crystal	space group	system	functional	remark	result
(11-20)-oriented Au2Ba surface	P6/mmm, no. 191	7.2 Å film	LDA	doubtful	DOS within ~0.2 eV of EF 0.258 states/eV per atom
(010)-oriented AgAuNb2Sc2 surface	Cm, no. 8	4.5 Å film	r²SCAN	-	DOS within ~0.2 eV of EF 0.739 states/eV per atom
(110)-oriented CsCl-type PdMn surface	-	4.3 Å film	PBEsol	not the ground state	DOS within ~0.2 eV of EF 0.485 states/eV per atom; spin polarisation in the vicinity of the Fermi level -42.67 %
(001)-oriented C54-titanium disilicide surface	-	12.7 Å film	AM05	-	DOS within ~0.2 eV of EF 0.555 states/eV per atom
Al2CoMn	P4/mmm, no. 123	-	PBE	-	DOS within ~0.2 eV of EF 0.446 states/eV per atom; mean magnitude of the group velocity on the Fermi surface 3.836 10⁵ m/s; spin polarisation in the vicinity of the Fermi level -1.97 %; largest atomic spin magnetic moment 2.257 μ_B
WTaS4	Cm, no. 8	sheet, 4 layers	PBE+D3(BJ)	-	DOS within ~0.2 eV of EF 0.410 states/eV per atom
K	-	(111) film, about 12 Å thick, with Cs for the outermost K	PBE	doubtful	DOS within ~0.2 eV of EF 1.062 states/eV per atom
Al3Ag	-	(100) film, about 10 Å thick ({111} on the underlying cubic axes)	PBE	-	DOS within ~0.2 eV of EF 0.348 states/eV per atom
(11-20)-oriented Si2CGe surface	P3m1, no. 156	5.2 Å film	PBE	-	DOS within ~0.2 eV of EF 0.173 states/eV per atom
Nb2ZrHf2S10	Cm, no. 8	sheet, 1 layer	r2SCAN+D3(BJ)	doubtful	DOS within ~0.2 eV of EF 0.344 states/eV per atom
(11-20)-oriented PbCd surface	R-3m, no. 166	11.8 Å film	PBEsol	-	DOS within ~0.2 eV of EF 0.501 states/eV per atom
(010)-oriented Nb2AsP surface	Imm2, no. 44	6.9 Å film	PBEsol	-	DOS within ~0.2 eV of EF 0.607 states/eV per atom
(110)-oriented B1 lanthanum monotelluride surface	-	11.3 Å film	rVV10	doubtful	DOS within ~0.2 eV of EF 0.957 states/eV per atom
(110)-oriented KCs surface	P4/mmm, no. 123	12.2 Å film	PBE	doubtful	DOS within ~0.2 eV of EF 0.860 states/eV per atom
(10-10)-oriented silicon carbide surface	P63/mmc, no. 194	12.4 Å film	PBEsol	-	DOS within ~0.2 eV of EF 0.357 states/eV per atom
lanthanum dicarbide	-	(001) film, about 13 Å thick, with Si for the outermost C	PBE+D3(BJ)	-	DOS within ~0.2 eV of EF 0.362 states/eV per atom
Al2NiRu	P4/mmm, no. 123	-	PBE	-	DOS within ~0.2 eV of EF 0.345 states/eV per atom; mean magnitude of the group velocity on the Fermi surface 5.362 10⁵ m/s
(0001)-oriented hexagonal close-packed ruthenium surface	-	8.6 Å film	PBEsol	-	DOS within ~0.2 eV of EF 1.251 states/eV per atom
(001)-oriented NiCoSi2 surface	P21, no. 4	8.8 Å film	revPBE	-	DOS within ~0.2 eV of EF 0.490 states/eV per atom
SnZnCTe	R3m, no. 160	-	WC	-	DOS within ~0.2 eV of EF 0.137 states/eV per atom
ZrFe2Si2	I4/mmm, no. 139	-	PBE	-	DOS within ~0.2 eV of EF 0.796 states/eV per atom
(100)-oriented Al4CuRu surface	I422, no. 97	8.9 Å film	PBEsol	-	DOS within ~0.2 eV of EF 0.571 states/eV per atom
(100)-oriented Ni2GeSi surface	Pmn21, no. 31	10.2 Å film	vdW-DF-cx	-	DOS within ~0.2 eV of EF 0.393 states/eV per atom
(001)-oriented cubic scandium dodecaboride surface	-	11.1 Å film	PW91	-	DOS within ~0.2 eV of EF 0.158 states/eV per atom